[r2SCAN+rVV10] tetragonal molybdenum mononitride (I4/mmm, tetragonal): density of states within about 0.2 eV of the Fermi energy = 0.468 states/eV per atom
[GGA-PBE] rock-salt NbC (Fm-3m): density of states within about 0.2 eV of the Fermi energy = 0.372 states/eV per atom, average band velocity magnitude at E_F = 8.016 10⁵ m/s, polycrystalline Young's modulus (Hill) = 510.5 GPa, C12 = 120.0 GPa, C44 = 175.5 GPa; vs observed: Young's modulus = 580 GPa, C12 = 200 GPa (rock salt, single crystal), C44 = 150 GPa (rock salt, single crystal)
[r²SCAN] tetragonal cupric oxide (P42/mmc, tetragonal): density of states within about 0.2 eV of the Fermi energy = 0.542 states/eV per atom, average band velocity magnitude at E_F = 3.043 10⁵ m/s
[revPBE+SOC] hcp La (P63/mmc), +1% biaxial strain in the (0001) plane: density of states within about 0.2 eV of the Fermi energy = 1.723 states/eV per atom, average band velocity magnitude at E_F = 3.700 10⁵ m/s
[PW91] lithium gallium telluride, free-standing 2D crystal, lattice fixed to that of InGaTe2: density of states within about 0.2 eV of the Fermi energy = 0.807 states/eV per atom
[LDA] MoReS3Te (P3m1), -1.5% biaxial strain in the (0001) plane: density of states within about 0.2 eV of the Fermi energy = 0.294 states/eV per atom
[LDA] ErZnPb (F-43m), +3% biaxial strain in the (001) plane (remark: not the ground state): density of states within about 0.2 eV of the Fermi energy = 5.462 states/eV per atom, average band velocity magnitude at E_F = 0.367 10⁵ m/s, spin polarisation of the electronic states near the Fermi level = -95.34 %, maximum site-projected spin moment = 2.292 μ_B
[r²SCAN] Mn (Im-3m) (remark: not the ground state): density of states within about 0.2 eV of the Fermi energy = 1.900 states/eV per atom, average band velocity magnitude at E_F = 2.428 10⁵ m/s, spin polarisation of the electronic states near the Fermi level = 77.19 %, C11 = 112.7 GPa, C12 = 342.6 GPa, C44 = 151.7 GPa
[LDA] cubic AuSn2 (Fm-3m, cubic): density of states within about 0.2 eV of the Fermi energy = 0.531 states/eV per atom
[r²SCAN] rhombohedral CuTlF4 (R-3m, rhombohedral): density of states within about 0.2 eV of the Fermi energy = 0.566 states/eV per atom, spin polarisation of the electronic states near the Fermi level = -77.36 %, maximum site-projected spin moment = 0.429 μ_B
[GGA-PBEsol] CuAu-type NaBi: density of states within about 0.2 eV of the Fermi energy = 0.358 states/eV per atom, average band velocity magnitude at E_F = 10.59 10⁵ m/s
[LDA] hexagonal ordered CuBr1.5I0.5 (P-6m2, hexagonal): density of states within about 0.2 eV of the Fermi energy = 0.904 states/eV per atom